{"formula": "S-decorated O vacancy near the interface of amorphous Al₂O₃ on amorphous InGaZnO₄", "case": "0.6 Å into the amorphous Al2O3 from interface 1", "xc": "HISS", "remark": "one site in one model; a metastable level in HSE06; includes a wider rearrangement of the stack; its depth differs with its charge; the same calculation in HSE06 missed its lab check", "(+5/+4) charge transition level above the VBM of amorphous InGaZnO₄ [eV]": 1.08}
{"formula": "clean W(110)", "case": "C atom (bonded to H and 2 C, and to W of the surface; one of 3 alike) of intact adsorbed aniline, coverage 0.88 per nm²", "xc": "r²SCAN ΔSCF on r²SCAN+rVV10 geometries", "remark": "not checked against measurements", "core-level C 1s binding-energy shift (relative to C bonded to H and 2 C in gaseous aniline, a mean over 3 such atoms, after adding the adsorbate-free surface's work function) [eV]": -0.71, "initial-state part of the C 1s shift (relative to C bonded to H and 2 C in gaseous aniline, a mean over 3 such atoms, after adding the adsorbate-free surface's work function) [eV]": 1.91, "final-state (screening) part of the C 1s shift (relative to C bonded to H and 2 C in gaseous aniline, a mean over 3 such atoms, after adding the adsorbate-free surface's work function) [eV]": -2.62}
{"formula": "amorphous mixed oxide of indium, gallium and zinc in the atomic proportions 2:1:1", "case": "In atom (bonded to 4 O; 3.02 Å from the defect) at interstitial H (charge +1; as a hydroxyl; nearest metals Zn at 2.6 Å, In at 2.7 Å, In at 3.0 Å, In at 3.0 Å and In at 3.0 Å)", "xc": "LAK on r²SCAN geometries", "remark": "such values missed their lab check, which had only other elements; a learned potential made the glass; includes a lasting rearrangement of the glass", "¹¹⁵In quadrupolar coupling constant C_Q [MHz]": 243}
{"formula": "gas-phase oxidative addition RhCp(CO) + HF → RhHCpF(CO)", "xc": "ωB97X-D3(BJ)", "Rh partial charge in the first reactant (Hirshfeld scheme) [e]": 0.22, "bond distance d(F–H) (reactant 2, reacting bond) [Å]": 0.93, "second-reactant Mayer bond order for the F–H bond that undergoes reaction": 0.97, "charge on the fluorine centre in the second reactant by Hirshfeld partitioning [e]": -0.22}
{"formula": "interstitial O atom near the interface of a HfO₂ layer on Si(001)", "case": "7.1 Å into the amorphous HfO2 from interface 2, the lower (001) face of Si against HfO2, bonded to 2 Hf + 1 O at charge 0, bonded to 3 Hf at charge -2", "xc": "DFT-HSE06", "remark": "one site in one model; one charge is only metastable; includes a wider rearrangement of the stack; not converged with the cell's size; its depth differs with its charge; this method missed its lab check; includes rebonding", "mass-weighted atomic displacement on charge capture or emission, ΔQ (0/-2) [amu^½ Å]": 35.2}
{"formula": "HfO₂/SiO₂/Si₀.₇₅Ge₀.₂₅(001) (channel strained to Si)", "case": "interstitial H (charge 0; spin moment 1 μB; 1.4 Å into the amorphous SiO2 from the Si0.75Ge0.25/SiO2 interface at the channel's upper face; nearest its centre are H at 0.0 Å, Si at 1.5 Å and O at 2.5 Å) in a stack", "xc": "PBEsol on HSE06 geometries", "remark": "atoms' shifts narrowly missed their lab check; one small model of the interface; the alloy is an ordered stand-in", "O 1s ΔBE due to the defect (initial state, single atom, r = 3.6 Å from the defect centre) [eV]": 0.02, "Si 2p ΔBE due to the defect (initial state, single atom, r = 3.7 Å from the defect centre) [eV]": -0.04, "average initial-state O 1s BE shift due to the defect for 2 atoms 3.8 Å from its center [eV]": 0.01, "Si 2p ΔBE due to the defect (initial state, single atom, r = 3.8 Å from the defect centre) [eV]": -0.01, "O 1s ΔBE due to the defect (initial state, single atom, r = 4.0 Å from the defect centre) [eV]": -0.02, "Si 2p ΔBE due to the defect (initial state, single atom, r = 4.2 Å from the defect centre) [eV]": 0.02}
{"formula": "alpha-AlF₃ (01-12), 6-fold coordinated site", "case": "ligand transfer F* + BBr3 → Br* + BFBr2, which hands Br to a top Al atom (originally bonded to 6 F), 1.92 nm² cell", "xc": "transition-state theory on ωB97M-V//r²SCAN+rVV10", "remark": "r2SCAN+rVV10 missed its lab check on barriers; the products lie above the transition state", "log10 of the pseudo-first-order rate constant in s⁻¹ per free site, from the gas at 1 Torr and 350 °C": 4.4, "log10 of the kinetic constant in s⁻¹ for the adsorbed molecule passing over the barrier at 150 °C": 6.2, "log10 of the kinetic constant in s⁻¹ for the adsorbed molecule passing over the barrier at 250 °C": 7.6, "log10 of the kinetic constant in s⁻¹ for the adsorbed molecule passing over the barrier at 350 °C": 8.5}
{"formula": "InGaZnO₄ (R3m) doped with hafnium to 4.9×10²⁰ atoms/cm³ (4% of the indium sites)", "case": "crystal with Ga and Zn in separate layers, periodic array of neutral dopants, at the undoped r2SCAN lattice, site symmetry 3m, no spin-orbit coupling", "xc": "LAK on r²SCAN geometries", "remark": "not checked against measurements; another form is close in energy, and other methods may prefer it", "Fermi level relative to the conduction band minimum in the rigid-band model of the undoped host with the same number of electrons [eV]": 0.762, "Fermi-level density of states N(E_F) for the same number of electrons in rigid host bands [per eV per cm³]": 1.2e+21}
{"formula": "Ge(100)-(2×1) surface with one OH and one H per dimer (all OH on the same side of the dimer row)", "case": "etch step (*Ge)2(*GeH)Ge(OH) + H2O(g) + H2O(g) → (*Ge)(*GeH)Ge(OH)2 + *GeH + H2O(g) (H2O breaking the Ge-Ge back bond, with a second H2O as the proton's relay), at the Ge that starts bonded to O at 1.80, Ge at 2.44, Ge at 2.45 and Ge at 2.52 Å, whose 2.45 Å bond breaks, 1.28 nm² cell", "xc": "transition-state theory on HSE06-D3(BJ)//r²SCAN+rVV10", "remark": "r2SCAN+rVV10 missed its lab check on barriers", "log base 10 of the per-second reaction rate constant of the adsorbed species at 25 °C": -22.7, "log base 10 of the per-second reaction rate constant of the adsorbed species at 250 °C": -8.0, "log base 10 of the per-second reaction rate constant of the adsorbed species at 600 °C": -0.2}
{"formula": "α-Al₂O₃", "sg": "R-3c", "case": "germanium–zirconium defect pair (Ge_Al–Zr_Al), charge +1, spin 1/2, about C3 symmetry, nucleus: O with 1 Ge at 1.82 Å and 3 Al at 1.88 to 2.06 Å, 1.82 Å from the atom with the most spin, mean of 3 alike", "xc": "DFT-HSE06", "remark": "this charge is never the stable one", "p-orbital spin population in the atom's PAW sphere [electrons]": 0.041}
{"formula": "tetragonal IrO₂", "sg": "P4₂/mnm", "case": "phosphorus at an interstitial site, most stable site, P next to 3 O, host Ir displaced off the lattice sites, P taken from P2 gas", "xc": "RPBE on rescaled r²SCAN geometries", "remark": "not checked against measurements", "solution energy E_sol excluding zero-point energy [eV]": 1.33, "heat of solution with the ZPE correction calculated in r2SCAN [eV]": 1.43}
{"formula": "HfO₂(001) (monoclinic, hydroxylated, bridging OH at 7.6 nm⁻²)", "case": "C atom (in C8H25N4Sn; bonded to 3 H and N; one of 8 alike) of reacted Sn(NMe2)4 (turned into C8H25N4Sn (with H from the slab, on Hf and O)), coverage 0.95 per nm²", "xc": "r²SCAN ΔSCF on r²SCAN+rVV10 geometries", "remark": "its lab check passed, but had no case like this; other products may be lower", "BE(C 1s) relative to E_vac of the surface prior to adsorption (single-line experimental calibration) [eV]": 290.92}